First-principles data

When monoclinic Pd2CaI6 (C2/m) is calculated with HSE06 with spin-orbit coupling, the excess of the least direct gap over the band gap by HSE06 with spin-orbit coupling is 0.22 eV and the narrowing of HSE06's band gap by spin-orbit coupling is 0.06 eV.
We ran HSE06 with spin-orbit coupling on trigonal Au3NaSe2 (P-3m1) and found that its excess of the least direct gap over the band gap by HSE06 with spin-orbit coupling is 0.50 eV and its narrowing of HSE06's band gap by spin-orbit coupling is 0.21 eV.
We ran HSE06 with spin-orbit coupling on rhombohedral TlBS2 (R-3c) and found that its excess of the least direct gap over the band gap by HSE06 with spin-orbit coupling is 0.19 eV and its narrowing of HSE06's band gap by spin-orbit coupling is 0.15 eV.
When orthorhombic TiZnCu2Te4 (Pmn2_1) is calculated with HSE06 with spin-orbit coupling, the excess of the least direct gap over the band gap by HSE06 with spin-orbit coupling is 0.00 eV and the narrowing of HSE06's band gap by spin-orbit coupling is 0.02 eV.
We ran HSE06 with spin-orbit coupling on monoclinic Cu3KS2 (C2/m) and found that its excess of the least direct gap over the band gap by HSE06 with spin-orbit coupling is 0.09 eV and its narrowing of HSE06's band gap by spin-orbit coupling is 0.00 eV.
We ran HSE06 with spin-orbit coupling on tetragonal SbOBr (antimony oxybromide) (P4/nmm) and found that its excess of the least direct gap over the band gap by HSE06 with spin-orbit coupling is 0.47 eV and its narrowing of HSE06's band gap by spin-orbit coupling is 0.06 eV.
We ran HSE06 with spin-orbit coupling on rhombohedral AuSiP (R3m) and found that its excess of the least direct gap over the band gap by HSE06 with spin-orbit coupling is 0.08 eV and its narrowing of HSE06's band gap by spin-orbit coupling is 0.04 eV.
We ran HSE06 with spin-orbit coupling on trigonal Sn4CdTe5 (P3m1) and found that its excess of the least direct gap over the band gap by HSE06 with spin-orbit coupling is 0.00 eV and its narrowing of HSE06's band gap by spin-orbit coupling is 0.15 eV.